Simulation summary

clean (111) surface of copper, surface Cu atom (bonded to 9 Cu, and to 2 C of the adsorbate; 0.2 Å above the adsorbate-free surface's top heavy atom) beside the adsorbed product of the step C5H5* → C5H4* + H* (earlier: Cp is adsorbed alone), areal coverage of 1.14 per square nanometer / r2SCAN+rVV10 (remark: the product may have lower forms) / shortest bond length Cu-Cu: 2.49 Å / longest bond length Cu-Cu: 2.67 Å / shortest bond length Cu-C (to the adsorbate): 2.31 Å / longest bond length Cu-C (to the adsorbate): 2.46 Å